cubic Sr2RuAlO6 in #225, -1% (001) biaxial strain by r²SCAN (remark: not the ground state) -> mean atomic volume 11.3 Å³ per atom
hexagonal Mo2AlN in #194 by PBEsol -> average DOS within approximately ±0.2 eV of the Fermi level 0.786 states/eV per atom
tetragonal TaTiCo4Al2 in #123 by OFR2 -> magnetization M 0.38 μ_B/atom
Ni2AlIn in Pmma, +2.4% shear strain between [010] and [100] by PBEsol -> average DOS within approximately ±0.4 eV of the Fermi level 0.471 states/eV per atom, elastic strain energy 1.383 meV per atom, shear stress 1.233 GPa